rev-vdW-DF2 run on subsurface interstitial H beneath the Mo/Si-terminated tetragonal MoSi2(110) surface, 1.9 H atoms/nm², most stable site up to 2.15 Å deep finished: frequency ν of the softest of the three localized H modes with the host held fixed = 558 cm-1, middle of three vibrational eigenfrequencies with only the H atom free to move = 1271 cm-1, H vibrational frequency (highest of three modes, frozen lattice) = 1588 cm-1
rev-vdW-DF2 run on the transition state for diffusion of H into the Si-terminated PtSi(011) surface, axes b < a < c, the most weakly bound atom of an adsorbed layer of 10.1 H atoms/nm² (8 per cell), with the others left on the surface, between its most stable site up to 2.37 Å deep and that 2.37 to 4.73 Å deep finished: lower frequency of the two H modes orthogonal to the reaction coordinate in a rigid host = 1103 cm-1, H vib. freq. (fixed host, higher of 2 modes ⊥ to path) = 1622 cm-1
rev-vdW-DF2 run on interstitial hydrogen just below the tungsten (100) surface, 1.2 H atoms/nm², most stable site up to 2.15 Å deep finished: frequency ν of the softest of the three localized H modes with the host held fixed = 645 cm-1, middle of three vibrational eigenfrequencies with only the H atom free to move = 1439 cm-1, H vibrational frequency (highest of three modes, frozen lattice) = 1680 cm-1